DFT results

Within HSE12, the (11-20) surface of In3Al2N2P3 (space group R3m) (5.7 Å film) is found to have a computed band gap E_g of 1.74 eV.

F6Li2Nb(10-10) surface (space group P-31m) (17.1-Å-thick slab) was studied in HSE06, where its computed band gap E_g equals 0.00 eV.

Sc2TeS (space group P63/mmc) was studied in HISS, where its computed band gap E_g equals 0.00 eV.

AsRu5Ta2(100) surface (space group Pbam) (5.4-Å-thick slab) was studied in HSE06, where its computed band gap E_g equals 0.00 eV.

Within vdW-DF3-opt1, In3Te2(11-20) surface (space group R-3m) (4.3-Å-thick slab) is found to have a computed band gap E_g of 0.00 eV.

NbW4S10 (space group Cm) was studied in HSE06+D3(BJ), where its computed band gap E_g equals 0.00 eV.

Au3InMg4(10-10) surface (space group R-3m) (4.1-Å-thick slab) was studied in HSE06, where its computed band gap E_g equals 0.00 eV.

The (10-11) surface of W7Cr6 (space group R-3m) (8.2 Å film) was studied in HSE06, where its computed band gap E_g equals 0.00 eV.

Within TM, MgMo2Si2(100) surface (space group P4/mbm) (13.2-Å-thick slab) is found to have a computed band gap E_g of 0.00 eV.

Within PBEsol+DMFT, Co3GeNiSi(100) surface (space group Pmn2_1) (3.7-Å-thick slab) is found to have a computed band gap E_g of 0.00 eV.

Ir3Mn(111) surface (space group Pm-3m) (4.4-Å-thick slab) was studied in PBEsol+DMFT, where its computed band gap E_g equals 0.00 eV.

The (100) surface of Ta5Mo4 (space group I4/mmm) (9.6 Å film) was studied in r²SCAN+SOC, where its computed band gap E_g equals 0.00 eV.